Computed values

Compound; Case; Theory; Remark; Quadrupolar coupling C_Q(²H) [MHz]; EFG asymmetry parameter η
amorphous multicomponent oxide with In, Ga and Zn cations in a mole ratio of 1:1:4; "H atom (of a hydroxyl; nearest O at 1.011 and 1.57 Å; its O has Zn at 2.01 Å (which has 4 O), Zn at 2.12 Å (4 O), In at 2.14 Å (5 O)) at interstitial H (charge +1; as a hydroxyl; nearest metals Zn at 2.3 Å, Zn at 2.4 Å, Zn at 2.4 Å, In at 2.5 Å and Zn at 2.6 Å)"; LAK on r²SCAN geometries; "such values missed their lab check, which had only other elements; a learned potential made the glass; includes a lasting rearrangement of the glass"; 0.161; 0.07
non-crystalline InGaZnO4 formed by cooling at 270 kelvin per picosecond; "H atom (neighbours Zn at 1.66 Å (which has 4 O), In at 1.93 Å (5 O); nearest O at 2.39 and 2.48 Å) at an O vacancy holding one H (charge -1; as H on metal; the missing O was bonded to 1 In, 1 Ga and 1 Zn; nearest metals Zn at 1.6 Å, In at 2.0 Å, Ga at 2.5 Å, Zn at 3.1 Å and Zn at 3.5 Å)"; HSE06 on r²SCAN geometries; "such values missed their lab check, which had only other elements; a learned potential made the glass; it may ionize in a larger cell; metals trap two of the electrons, and in HSE06 such forms are almost never as stable as charge +1; includes a lasting rearrangement of the glass"; -0.041; 0.62
amorphous multicomponent oxide with In, Ga and Zn cations in a mole ratio of 10:1:1; "H atom (neighbours In at 1.77 Å (which has 3 O), In at 2.04 Å (5 O); nearest O at 2.48 and 2.78 Å) at an O vacancy holding two H (charge +2; as one H on metal and a hydroxyl; the missing O was bonded to 3 In; nearest metals In at 1.8 Å, In at 2.3 Å, In at 2.3 Å, In at 3.2 Å and In at 3.6 Å)"; LAK on r²SCAN geometries; "such values missed their lab check, which had only other elements; a learned potential made the glass"; 0.069; 0.32
amorphous multicomponent oxide with In, Ga and Zn cations in a mole ratio of 1:1:2; "H atom (of a hydroxyl; nearest O at 0.983 and 1.86 Å; its O has Ga at 1.88 Å (which has 4 O), Zn at 1.99 Å (3 O)) at an O vacancy holding two H (charge +2; as one H on metal and a hydroxyl; the missing O was bonded to 2 In and 2 Zn; nearest metals Zn at 1.8 Å, In at 2.1 Å, In at 2.4 Å, Zn at 3.0 Å and Ga at 3.4 Å)"; HSE06 on r²SCAN geometries; "such values missed their lab check, which had only other elements; a learned potential made the glass"; 0.243; 0.07
amorphous In-Ga-Zn oxide (In:Ga:Zn = 4:2:3); "H atom (of a hydroxyl; nearest O at 0.979 and 1.86 Å; its O has Ga at 1.95 Å (which has 4 O), Zn at 2.02 Å (4 O), Zn at 2.25 Å (5 O)) at interstitial H (charge -1; as a hydroxyl; nearest metals Ga at 2.3 Å, Zn at 2.5 Å, Zn at 2.5 Å, Zn at 2.5 Å and Ga at 2.6 Å)"; LAK on r²SCAN geometries; "such values missed their lab check, which had only other elements; a learned potential made the glass; it may ionize in a larger cell; metals trap two of the electrons, and in HSE06 such forms are almost never as stable as charge +1"; 0.250; 0.03
amorphous multicomponent oxide with In, Ga and Zn cations in a mole ratio of 4:1:1; "H atom (of a hydroxyl; nearest O at 1.002 and 1.52 Å; its O has In at 2.16 Å (which has 6 O), Zn at 2.21 Å (5 O), In at 2.40 Å (5 O)) at interstitial H (charge -1; as a hydroxyl; nearest metals In at 2.6 Å, In at 2.6 Å, Zn at 2.7 Å, In at 2.8 Å and In at 2.8 Å)"; LAK on r²SCAN geometries; "such values missed their lab check, which had only other elements; a learned potential made the glass; metals trap two of the electrons, and in HSE06 such forms are almost never as stable as charge +1"; 0.175; 0.05
amorphous In-Ga-O with In:Ga = 1:1; "H atom (neighbours In at 1.71 Å (which has 3 O), In at 1.98 Å (5 O); nearest O at 2.24 and 2.87 Å) at interstitial H (charge -1; as H on metal; nearest metals In at 1.7 Å, In at 2.0 Å, Ga at 3.2 Å, Ga at 3.5 Å and In at 3.5 Å)"; r²SCAN; "such values missed their lab check, which had only other elements; a learned potential made the glass; usually not the lowest form at this charge; includes a lasting rearrangement of the glass"; 0.072; 0.30
amorphous multicomponent oxide with In, Ga and Zn cations in a mole ratio of 2:1:1; "H atom (neighbours Zn at 1.64 Å (which has 3 O), In at 1.98 Å (6 O), In at 2.44 Å (6 O); nearest O at 2.54 and 2.61 Å) at interstitial H (charge -1; as H on metal; nearest metals Zn at 1.6 Å, In at 2.0 Å, In at 2.4 Å, Zn at 2.8 Å and Ga at 3.7 Å)"; HSE06 on r²SCAN geometries; "such values missed their lab check, which had only other elements; a learned potential made the glass; usually not the lowest form at this charge; includes a lasting rearrangement of the glass"; 0.064; 0.41